Simulation summary

amorphous InZnO_x (In/Zn = 2/1), O atom (neighbours Zn at 1.97 Å (which has 4 O), In at 2.02 Å (5 O), Zn at 2.04 Å (5 O); 3.74 Å from the defect) at an O vacancy (charge 0; the missing O was bonded to 1 In and 3 Zn; nearest metals Zn at 1.9 Å, In at 2.2 Å, Zn at 2.3 Å, Zn at 2.3 Å and In at 3.3 Å); LAK ΔSCF on r2SCAN geometries (remark: not checked against measurements; a learned potential made the glass; includes a lasting rearrangement of the glass); O 1s core-level binding energy shift relative to the O average in the defect-free film: -0.16 eV